DFT results

- gaseous MoBr3⁻, quintet, anion of: molybdenum tribromide: ωB97X-D3(BJ) shortest center-to-ligand Mo-Br distance 2.482 angstrom, maximum centre-to-ligand Mo–Br distance 2.531 angstrom, smallest angle subtended at molybdenum by two bonded bromine atoms 106 deg, θ_max(Br–Mo–Br) 148 deg
- gaseous [MoBr5]2: PBE0-D3(BJ) (remark: a ground state's spin is unsure) shortest Mo-Br distance, centre to ligand 2.403 angstrom, longest Mo-Br bond length, centre to ligand 2.679 angstrom, intrinsic atomic orbital (IAO) charge of the central Mo atom 0.99 e, Q_Bader of the central Mo 1.81 e, separation of the two central atoms 4.007 angstrom